crystal	case	functional	remark	isotropic part of the C-13 hyperfine tensor on the atom with the most spin, charge state +1 [MHz]
regular C-C bond with added 2 H near the interface of SiO<sub>2</sub> on the polar faces of 4H-SiC (model 4)	depth 1.1 Å in the 4H-SiC, SiO<sub>2</sub> on Si-face (0001), interface 1	HSE06	one site in one model; this method missed its lab check	99.4